r2SCAN run on interstitial O at the Σ5 (310)[001] symmetric tilt grain boundary in rock-salt TiN, one solute atom per 0.57 nm² (remark: not checked against measurements) finished: E_seg,min (bulk interstitial reference in TiN, negative = bound) = -4.82 eV